Simulation summary

When a Ga atom (bonded to 4 O; 3.95 Å from the defect) at an O vacancy with one H 2.6 Å away (charge -1; as H on metal; the missing O was bonded to 2 In and 2 Zn; the metals nearest to the vacant site are Zn at 1.6 Å, In at 1.9 Å, In at 2.1 Å, Zn at 2.5 Å and Zn at 3.5 Å) in amorphous 2:1:1 indium-gallium-zinc oxide is calculated with r²SCAN (remark: not checked against measurements; a learned potential made the glass; metals trap two of the electrons, and in HSE06 such forms are almost never as stable as charge +1; without the cell's charged background, about 0.2 eV higher per unit of positive charge; with the core hole its sign may differ), the initial-state ΔBE(Ga 1s) vs. the Ga mean in the defect-free film is 0.04 eV and the change in the atom's initial-state Ga 1s binding energy on introducing the defect is 0.10 eV.
When a freestanding (0001) thin film (t = 0.65 nm) of Os (#194) (slab of 3 atomic layers, ordered O adlayer (7.7 atoms/nm²) on the top surface, 300 K, transport along [1-100]) is calculated with PBEsol + non-self-consistent spin-orbit coupling on rescaled r2SCAN geometries (remark: not checked against measurements), the conductance per unit width in the ballistic limit is 8.85 G₀/nm, the ballistic conductance per unit area is 1.06 ×10¹⁵ S/m², the ballistic G/A as a fraction of the bulk value is 0.972, the conductivity relative to bulk at the same constant relaxation time is 0.670 and the ballistic conductance ratio G/G$_{clean}$ (same crystallographic direction) is 0.730.